Computed values

Ti35N36 (P-31m) by r²SCAN → cell volume per atom 9.6 Å3/atom
AlInSe2 (1 0 0) surface (I4/mcm) by RPBE (remark: relaxed again to a volume 14% larger than its try's) → RPBE adsorption energy of O 0.79 eV, DFT-RPBE CO adsorption energy -0.03 eV, RPBE adsorption energy difference ΔE_O − ΔE_CO 0.82 eV
BeCu2SiTeSe3 (Pc) by HSEsol → cell volume per atom 20.5 Å3/atom
Sn4Ca12NaSbTe18 (1 1 0) surface (P4mm) by r²SCAN → surface energy per unit area 0.31 J m-2
Nb4Ta26CsS4 (I4/mmm) by r²SCAN → elongation of the crystal's equilibrium form 1, Wulff shape flatness 7.17, percentage area of the main crystallographic form in the equilibrium habit 80 %, Wulff-shape surface energy Σγ_hkl A_hkl/ΣA_hkl 0.63 J m-2, formation energy of a 5 nm nanoparticle -0.127 eV atom⁻¹, Wulff shape sphericity Ψ 0.52
La3AlO6 (Cmc21) by r2SCAN+rVV10 → net magnetization 0.00 μB/atom
Rb3NaTe2O6 (P-3) by r2SCAN+rVV10 → heat of formation -1.64 eV atom⁻¹
AlCd2LiTe4 (1 1 0) surface (Pmn21) by HSE06, as a correction to r2SCAN+rVV10 → HSE06 ionisation potential (IP) for the lowest-energy facet 5.88 eV, EA (HSE06) 3.40 eV
Bi5Y4Ca (I4/m) by r²SCAN → bulk modulus K 53 GPa
Ir2Ba3O9 (R-3c) by r²SCAN → shear modulus 32 GPa, elastic modulus 85 GPa
ZrGa2O5 (Cmcm) by r²SCAN → cell volume per atom 12.1 Å3/atom
HfTaCuGe3Se (P4/nmm) by r²SCAN → mass per unit volume 10.24 g/cm3, decomposition energy ΔE_d (compound minus competing phases) 19 meV/atom, atomisation energy per atom 5.16 eV atom⁻¹, total DOS at the Fermi energy 0.12 per eV per atom
CaHg2Cd2O5HCl (P63mc) by HSE06+D3 → calculated E_g 2.36 eV
TiInTe2 (R-3m) by r2SCAN+rVV10 → cell volume per atom 27.5 Å3/atom
SnIr2TaZrSb (P-4m2) by GGA-PBEsol → cell volume per atom 20.1 Å3/atom
NbZr4Ge3 (3 2 1) surface (I4/mcm) by r²SCAN → surface energy per unit area 1.94 J m-2